{"formula": "ScAlP₂", "sg": "P3m1", "case": "P-site Si (next to 1 Al and 3 Sc), with 5.56% silicon", "xc": "HSE06 hybrid DFT", "theoretical gap between filled and empty levels [eV]": 0.965, "net spin moment of the cell [μB]": 1, "largest spin moment on one atom [μB]": 0.208}
{"formula": "ferroelectric sodium nitrite(100)", "case": "film 5.3 angstroms in thickness", "xc": "LAK", "remark": "doubtful: it includes the strain energy of another functional's geometry", "surface energy [J/m²]": 0.33}
{"formula": "In₅AlN₆", "sg": "P3m1", "case": "neutral missing In atom (site 2 of 5), 36-atom supercell, elemental reference states", "xc": "PET-OMat-S+D3(BJ) (machine-learned potential)", "formation energy [eV]": 6.34}
{"formula": "ordered Hf₀.₅Zr₀.₅O₂(010)", "sg": "P2₁/m", "case": "film 5.4 angstroms in thickness", "xc": "PBE0@PBE", "electron affinity [eV]": 1.87}
{"formula": "HfTa2Nb2C5", "sg": "Cm", "case": "N substituting for C (next to 3 Nb and 3 Ta), 1 in 15", "xc": "SevenNet-0 (machine-learned potential)", "substitution energy [eV]": -0.98}
{"formula": "wurtzite BP", "sg": "P63mc", "case": "(10-10) surface, 13.8 Å film", "xc": "WC", "remark": "doubtful: it includes the strain energy of another functional's geometry", "surface energy [J/m²]": 1.73}
{"formula": "Li₂Ga₂TaVS₈", "sg": "C2/m", "xc": "DFT (PBE)", "remark": "doubtful: it includes the strain energy of another functional's geometry", "energy of mixing from LiGaVS4 and LiGaTaS4 in the Imma structure [meV/atom]": -24.89}
{"formula": "plumbous oxide", "sg": "Pmn2₁", "xc": "PBE+D3(BJ)", "lattice constant a [Å]": 3.532, "lattice constant b [Å]": 5.960, "lattice constant c [Å]": 3.603, "density [g/cm³]": 9.772, "mean distance to the nearest neighbour [Å]": 2.248, "mean spacing of the layers [Å]": 5.960, "experiment": "PbO (litharge, tetragonal, P4/nmm): density 9.14 g/cm³ (specific gravity)"}
{"formula": "M'-yttrium orthotantalate(010)", "case": "film 5.5 angstroms in thickness", "xc": "DFT (PBE)", "electron affinity [eV]": 2.96}
{"formula": "ordered SnS₁.₅Te₀.₅", "sg": "P3m1", "case": "neutral Te antisite on the Sn site (next to 6 S), cell size N_atoms = 24", "xc": "r2SCAN+D3(BJ)", "mean outward shift of the defect site's first shell of neighbours [Å]": 0.078, "largest shift of a host atom [Å]": 0.078}
{"formula": "ordered NiCuAl₁.₅In₀.₅", "sg": "I4mm", "xc": "DFT (PBE)", "formation energy [eV per atom]": -0.30}
{"formula": "Hf₄TiSnSi₂O₁₆", "sg": "P-4m2", "xc": "DFT (PBE)", "electron effective mass [electron masses]": 0.74}